Cs12F16HfSiTe2 (Cmmm) by r2SCAN+rVV10 => crystallographic density Dx 4.72 g/cm^3, decomposition energy (negative if stable) 18 meV per atom, E_coh per atom 4.25 eV/atom
Mg2MnN2 (Ibam) by r2SCAN+rVV10 => crystallographic density Dx 3.59 g/cm^3, decomposition energy (negative if stable) 177 meV per atom, E_coh per atom 4.03 eV/atom
MgPd5Te4 (C2) by PBEsol => rigidity modulus 24 GPa, modulus of elasticity 64 GPa
Ni2GeO4 (Fd-3m) by r2SCAN+U => rigidity modulus 91 GPa, modulus of elasticity 239 GPa
Co3FeMn2Si2 (R3m) by r²SCAN => bulk elastic modulus 188 GPa
CsNb3O7 (Pnma) by r²SCAN => computed minimum vertical gap between the valence and conduction bands 0.29 eV
In4Sb2Te3 (Imm2) by r2SCAN+rVV10 => E_form -0.31 eV/atom
MnS3V2 (Immm) by the RPA on formation and cohesion (on r2SCAN's orbitals) (remark: from α-Mn) => RPA formation energy -1.02 eV/atom
B4In3O12Tl (01-12) (R-3c), atoms: as cut by r2SCAN+rVV10 => semilocal ionization energy 7.17 eV, semilocal EA 4.43 eV
FNaSi2Sr5 (I4/mcm) by a learned potential, on a structure that the potential relaxed and DFT didn't => volume after relaxation with a machine-learning interatomic potential instead of DFT 32.91 Å^3/atom, ΔEf with both energy and relaxation from an ML potential instead of DFT -0.887 eV/atom, MLP-predicted formation energy with respect to competing phases for a structure relaxed by the MLP only, without DFT 108 meV per atom
CsSrRu4As4 (P4/mmm) by r2SCAN+rVV10 => crystallographic density Dx 7.07 g/cm^3, decomposition energy (negative if stable) -7 meV per atom, E_coh per atom 4.80 eV/atom, total density of states (TDOS) at EF 0.38 per eV per atom
Ca3CdO4 (I4/mmm) by r2SCAN+rVV10 => rigidity modulus 77 GPa, modulus of elasticity 191 GPa
AgCu2TaTe4 (P-42m), H_i center by the study of a defect (r2SCAN, against HSE06's band edges) => formation energy of the defect with the Fermi level at mid-gap, under growth conditions that favour it 1.86 eV
BeGaB3O7 (C2/m) by HSE06 => computed minimum vertical gap between the valence and conduction bands 6.44 eV, computed band-gap energy (incl. SOC) 6.32 eV, crystallographic density Dx 4.09 g/cm^3, decomposition energy (negative if stable) 21 meV per atom
N5PSnZn3 (P21) by r2SCAN+rVV10 => crystallographic density Dx 6.03 g/cm^3, decomposition energy (negative if stable) 1 meV per atom, E_coh per atom 4.02 eV/atom
ScZr11N16 (P-4) by r²SCAN => computed energy band gap 0.00 eV
B6C6Ca2Th (Pbam) by PBEsol => volume per atom 10.6 Å^3/atom
Ag2Ir4NaSc5 (P4/mmm) by r²SCAN => E_form -0.79 eV/atom
Cu2GeMgSe4 (Pmn21) by r2SCAN+rVV10 => rigidity modulus 24 GPa, modulus of elasticity 64 GPa
Al5Co2Fe2Ni (105) (P4/mmm) by RPBE => H adsorption energy (RPBE) -0.55 eV, N adsorption energy (RPBE) -0.80 eV, RPBE adsorption energy difference E_ads(H) − E_ads(N) 0.24 eV
monazite-type AsNdO4 by r²SCAN (remark: 4f moments left out) => net magnetization 0.00 Bohr magnetons per atom
MnO7ReSc (0001) (P-3) by r2SCAN+U+rVV10 => semilocal ionization energy 8.32 eV, semilocal EA 5.61 eV
As2P2S7 (P21/c) by r2SCAN+rVV10 => rigidity modulus 6 GPa, modulus of elasticity 16 GPa
MoTaW2 (Pmma) by r²SCAN => net magnetization 0.00 Bohr magnetons per atom
Ga3Sc (I4/mmm), H_i center by r²SCAN => Eb of one added H atom -0.47 eV, relaxation volume Ω_rel of an interstitial hydrogen atom 6.5 Å3, net cell magnetic moment change ΔM for one added H atom 0.00 μ_B
(H3O)6Sn2SbCl18·24H2O (P-1) by r2SCAN+rVV10 => crystallographic density Dx 1.98 g/cm^3, decomposition energy (negative if stable) 0 meV per atom, E_coh per atom 3.41 eV/atom
La2Co6Al27 (R-3m) by r²SCAN => volume per atom 17.5 Å^3/atom
CdMg2S3 (10-13) (P-3m1) by r²SCAN => E_surf 0.53 J/m²
Cu16OsSi7O24 (Pm) by B3LYP => volume per atom 13.8 Å^3/atom
Sc4Zr3O12 (R3), ion: Cu, by: interstitial, directions: 1 by r2SCAN (on a learned potential's structures, which DFT didn't relax again where its forces were small, with any size correction from that potential's own relaxations) => lowest energy barrier for long-range migration of interstitial Cu 1.35 eV
F4K2MoO3 (Cmc21) by r2SCAN+rVV10 => net magnetization 0.00 Bohr magnetons per atom
NiO2Sr (P212121) by r²SCAN => crystallographic density Dx 5.17 g/cm^3, decomposition energy (negative if stable) 18 meV per atom, E_coh per atom 5.10 eV/atom